Computed values

Formula & Space group & Case & Functional & Remark & Ionization potential (IP) [eV] \\
\hline
InSbSe & C2/m & (100) surface & r2SCAN+rVV10 & - & 5.3 \\
LiHoS2 & R-3m & (0001) surface & r2SCAN+rVV10 & 4f levels left out & 4.9 \\
Al3O3N & R-3m & (10-10) surface & r2SCAN+rVV10 & - & 6.3 \\
strontium tungsten oxide (Sr3WO6) & R-3, #148 & (21-34) surface plane & r2SCAN & - & 3.9 \\
gallium aluminum nitride (GaAl2N3) & Cmc21, #36 & (310) surface plane & r2SCAN & - & 5.8 \\
CaBi2S4 & R-3m & (0001) surface & r2SCAN+rVV10 & - & 6.8 \\
calcium silver phosphide (CaAgP) & P63/mmc, #194 & (10-12) surface plane & r2SCAN & - & 3.4 \\
yttrium bismuth protactinium oxide (Y12Bi3PaO28) & C2/m, #12 & (30-1) surface plane & r2SCAN & - & 5.9 \\
potassium titanium tantalum oxide (KTiTaO5) & Pnma, #62 & (001) surface plane & r2SCAN & - & 6.1 \\
CaGeN2 & I-42d & (110) surface & r2SCAN & - & 4.6 \\
BaAg2MnV2O8 & P-3, #147 & (01-12) surface plane & r2SCAN+U & - & 5.8 \\
LiHgAsO4 & Pnma, #62 & (100) surface plane & r2SCAN & - & 6.8 \\
thallium vanadium chloride (TlVCl3) & P63/mmc, #194 & (10-10) surface plane & r2SCAN+rVV10 & - & 4.6 \\
CuBSeS & Cc, #9 & (010) surface plane & r2SCAN & - & 5.3 \\
gadolinium cobalt aluminum oxide (Gd8CoAl7O24) & P-1, #2 & (201) surface plane & r2SCAN & - & 6.1 \\
zircon-type LuPO4 & I41/amd & (100) surface & r2SCAN & - & 7.7 \\
AgInTe2 & I-42d & (110) surface & r2SCAN & - & 5.4 \\
GeW2O8 & P2/c, #13 & (011) surface plane & r2SCAN & - & 9.2 \\
rubidium lithium sulfide (RbLiS) & P4/nmm, #129 & (001) surface plane & r2SCAN & - & 2.4 \\
Mg2ZnSeS2 & Cmc21, #36 & (110) surface plane & r2SCAN+rVV10 & - & 6.7 \\
Te2SeO7 & Pmn21, #31 & (010) surface plane & r2SCAN & - & 8.4 \\